{"formula": "Pt2Ga3", "sg": "P-3m1, No. 164", "case": "r²SCAN geometry", "xc": "LAK", "mean Fermi velocity [×10⁵ m/s]": 10.7}